{"formula": "LaSiGeNbO8", "sg": "I-4m2, tetragonal", "xc": "DFT-PBE", "remark": "doubtful: it includes the strain energy of another functional's geometry", "excess enthalpy over a mechanical mixture of I-4m2 LaSi2NbO8 and I-4m2 LaGe2NbO8 [meV per atom]": -8.745}